GGA-PBEsol predicts that LiPdGa2 (Fm-3m) has a formation energy of -0.55 eV per atom.

GGA-PBEsol gives NbNi2Cu (P4/mmm) a formation energy of 0.02 eV per atom.